First-principles data

DFT (r2SCAN) gives AcSnF₇ (No. 4) an electron mass 11° off the [10−1] direction of 0.65 m_0, an electron effective mass along b of 0.74 m_0 and an electron mass 6° off the [101] direction of 0.80 m_0.

r2SCAN+rVV10 gives Cu2RuO5 (P4mm) an electron band mass of 1.10 m_0.

r2SCAN shifted to the HSE06 gap gives K3PtF7 (P4/mbm) a direct absorption onset at α = 1 μm⁻¹ of 4.95 eV, a computed optical absorption onset relative to Eg of 0.07 eV, a direct absorption onset at α = 10 μm⁻¹ of 5.22 eV, a direct-transition absorption coefficient α(589 nm) of 0.00 per μm and an ideal PCE at 0.5 μm absorber thickness (direct transitions only) of 0.0 %.

r2SCAN+rVV10 predicts that La₂PdSe₃ (No. 62) has an energy spacing of the two uppermost valence bands of 0.00 eV.

r2SCAN+rVV10 gives RbHg₂VBr₈ (No. 2) a formation energy per atom of -0.97 eV atom⁻¹.

DFT (r2SCAN) predicts that CoIrAl₂ (No. 123) has a C11 of 373 GPa, a C12 of 134 GPa, a C13 of 134 GPa, a C33 of 396 GPa, a C44 of 147 GPa and a C66 of 150 GPa.

DFT (r2SCAN) gives PuZnPO (No. 166) a per-atom electron population of the occupied P(3p) states of 4.4, a P 3p-band center vs. VBM (occupied states) of -3.40 eV, a per-atom electron population of the occupied O(2p) states of 4.7 and an O 2p-band center vs. VBM (occupied states) of -4.75 eV.

DFT (r2SCAN) gives Ra2LaBiO6 (R-3) an n-type DOS effective mass of 1.0 m_0, a CB effective density of states at 300 K of 2.6e+19 cm^-3, a gap to the next-higher conduction band of 3.34 eV, a hole eff. mass of 3.6 m_0, a valence band DOS mass of 20 m_0 and a hole effective density of states (Nv) at 300 K of 2.2e+21 cm^-3.